- HfZr2NbN4 (space group P4/mmm), Ti substituting for Zr, 1 in 8: MACE-MPA-0 (machine-learned potential) substitution energy E_sub 0.1 eV
- Al2NAs (space group No. 31): HSE06 hybrid DFT density of electronic states g(E) within roughly 0.4 eV on either side of the Fermi level 0.027 states/eV per atom